Simulation summary

| compound | space group | theory | shear modulus (Hill average) [GPa] | Young's modulus (Hill average) [GPa] | Poisson's ratio (Hill average) | longitudinal speed of sound in a polycrystal [km/s] | transverse speed of sound in a polycrystal [km/s] | elastic Debye temperature [K] |
|---|---|---|---|---|---|---|---|---|
| CdHg2Se3 | Imm2 | Stillinger-Weber (force field) | 22.47 | 58.96 | 0.312 | 3.328 | 1.740 | 190.9 |